{"compound": "InGaZnO4 quenched into the amorphous state at 270 K ps⁻¹", "system": "O atom (neighbours Zn at 1.91 Å (which has 4 O), Zn at 1.95 Å (3 O), Zn at 2.05 Å (4 O), In at 2.23 Å (5 O); 2.68 Å from the defect) at an O vacancy (charge 0; the missing O was bonded to 2 In, 1 Ga and 1 Zn; nearest metals Ga at 1.6 Å, In at 1.9 Å, Zn at 2.0 Å, In at 2.3 Å and In at 3.6 Å)", "method": "HSE06 on r2SCAN geometries", "remark": "such values missed their lab check; a learned potential made the glass", "¹⁷O quadrupolar coupling constant C_Q [MHz]": 2.64, "EFG asymmetry parameter η": 0.33}